crystal  symmetry  theory  result
tetragonal BaIr$_2$Sn$_2$  I4/mmm, no. 139  DFT-r2SCAN  V$_{zz}$ at the Ba nucleus 13.5 ×10²¹ V/m²; Ba quadrupolar asymmetry parameter η$_Q$ 0.00; abs(C$_Q$) for Ba 77.1 MHz; frequency of the uppermost Ba NQR line 38.5 MHz; V$_{zz}$ at the Sn nucleus -5.03 ×10²¹ V/m²; Sn quadrupolar asymmetry parameter η$_Q$ 0.00
monoclinic Ag$_3$Au$_2$In  C2/c, no. 15  DFT-r2SCAN  V$_{zz}$ at the In nucleus 4.13 ×10²¹ V/m²; In quadrupolar asymmetry parameter η$_Q$ 0.58; abs(C$_Q$) for In 77.1 MHz; frequency of the uppermost In NQR line 12.5 MHz